Calculated properties

- Ca<sub>2</sub>KRbF<sub>6</sub> (space group No. 225): vdW-DF2 m<sub>e</sub>* 0.54 mₑ
- cubic CsPbBr3 (space group Pm-3m), +2.4% uniaxial strain along [110]: DFT (PBEsol) m<sub>e</sub>* 0.20 mₑ
- BiSb<sub>3</sub>Te<sub>6</sub>, sheet: GLLB-SC m<sub>e</sub>* 0.11 mₑ
- Ti<sub>2</sub>CaSrO<sub>6</sub> (space group No. 123): revPBE m<sub>e</sub>* 0.57 mₑ
- RbCsGe<sub>2</sub>I<sub>6</sub> (space group No. 6): DFT (PBEsol) m<sub>e</sub>* 0.52 mₑ
- wurtzite BN, (11-20) biaxial strain, ε<sub>∥</sub> = +1.6%, ε<sub>⊥</sub> = 0: GFN1-xTB (tight binding) m<sub>e</sub>* 1.33 mₑ
- MoPbSr<sub>2</sub>O<sub>6</sub> (space group No. 225): DFT (PBEsol) m<sub>e</sub>* 1.54 mₑ
- Al2B3N4P (space group Imm2), +3.38% shear strain between [001] and [100]: PW91 m<sub>e</sub>* 0.52 mₑ
- ZnMgO<sub>2</sub> (space group No. 31), +1% biaxial strain parallel to (001): DFT (PBEsol) m<sub>e</sub>* 0.26 mₑ
- AlBN<sub>2</sub> (space group No. 38), external pressure of 1.5 GPa: rVV10 m<sub>e</sub>* 0.45 mₑ
- Ti<sub>2</sub>PbSrO<sub>6</sub> (space group No. 123), -2% biaxial strain parallel to (001): DFT (PBE) (remark: doubtful) m<sub>e</sub>* 0.64 mₑ
- Hf<sub>3</sub>GeO<sub>8</sub> (space group No. 65): LAK m<sub>e</sub>* 0.54 mₑ